silver chromium dioxide (AgCrO₂) [C2/m, No. 12], +0.75% isotropic strain within the (010) plane / GGA-PBEsol / largest Cr–ligand distance in the first coordination shell 1.980 Å / (010) out-of-plane strain -0.537 %
MoCr3 [Cmmm], +2% uniaxial strain along [010] / GGA-PBEsol / largest Cr–ligand distance in the first coordination shell 3.006 Å / mean transverse strain ε_trans -0.585 %
Cr₃P₂Ru₃ [Pm, No. 6], -1% isotropic strain within the (010) plane / GGA-PBEsol / largest Cr–ligand distance in the first coordination shell 2.867 Å / (010) out-of-plane strain 1.084 %
CrMoN₂ [Pmm2, No. 25], -1% isotropic strain within the (001) plane / GGA-PBE / largest Cr–ligand distance in the first coordination shell 2.082 Å / (001) out-of-plane strain 0.612 %
CrPd3Co2O6 [C2/m], -0.75% biaxial strain in the (001) plane / GGA-PBEsol / largest Cr–ligand distance in the first coordination shell 1.932 Å / (001) out-of-plane strain 0.436 %
CCrNTi [Cm, No. 8], +3.6% isotropic strain within the (001) plane / GGA-PBEsol / largest Cr–ligand distance in the first coordination shell 2.134 Å / (001) out-of-plane strain -2.023 %
CrHfZr₂ [Pmmm, No. 47] / GGA-PBEsol / largest Cr–ligand distance in the first coordination shell 3.414 Å
CrMoSb₄ [P2/m, No. 10], -0.5% isotropic strain within the (001) plane / GGA-PBEsol / largest Cr–ligand distance in the first coordination shell 2.695 Å / (001) out-of-plane strain 0.341 %
ReCrO4 [Immm] / GGA-PBE / largest Cr–ligand distance in the first coordination shell 2.103 Å
MoCrSe6 [Pm], at 4.5 GPa / rVV10 / largest Cr–ligand distance in the first coordination shell 2.303 Å / ΔV/V0 -16.31 %
phoenicochroite (CrO₅Pb₂), uniaxial [100] strain of -0.8% / r²SCAN / largest Cr–ligand distance in the first coordination shell 1.653 Å / mean transverse strain ε_trans 0.257 %
Cr₃O₈W [Cmmm, No. 65], +1.6% isotropic strain within the (001) plane / GGA-PBEsol / largest Cr–ligand distance in the first coordination shell 1.982 Å / (001) out-of-plane strain -1.159 %
CrNbS₄ [Cmmm, No. 65] / GGA-PBEsol / largest Cr–ligand distance in the first coordination shell 2.349 Å
B₈CrFe [P2/m, No. 10], uniaxial [100] strain of -3% / GGA-PBEsol / largest Cr–ligand distance in the first coordination shell 2.207 Å / mean transverse strain ε_trans 0.520 %
Cr₅Te₈ [C2/m, No. 12], +1% isotropic strain within the (001) plane / DFT-LDA / largest Cr–ligand distance in the first coordination shell 2.791 Å / (001) out-of-plane strain -0.675 %
CrMoSi₂ [P2₁, No. 4], -0.8% isotropic strain within the (100) plane / r²SCAN / largest Cr–ligand distance in the first coordination shell 2.929 Å / (100) out-of-plane strain 0.535 %
NbMo2CrN4 [P2/m], +3% biaxial strain in the (100) plane / GGA-PBE / largest Cr–ligand distance in the first coordination shell 2.144 Å / (100) out-of-plane strain -1.837 %
orthorhombic chromium monoboride, -0.8% isotropic strain within the (001) plane / GGA-PBEsol / largest Cr–ligand distance in the first coordination shell 2.228 Å / (001) out-of-plane strain 0.458 %
C₆CrTa₃V₂ [C2/m, No. 12], +1.6% isotropic strain within the (100) plane / GGA-PBEsol / largest Cr–ligand distance in the first coordination shell 2.137 Å / (100) out-of-plane strain -0.900 %
B₄CoCrNi₂ [Pm, No. 6], -0.75% isotropic strain within the (001) plane / GGA-PBE / largest Cr–ligand distance in the first coordination shell 2.161 Å / (001) out-of-plane strain 0.936 %
Mo5Cr2 [Fmmm] / GGA-PBEsol / largest Cr–ligand distance in the first coordination shell 3.072 Å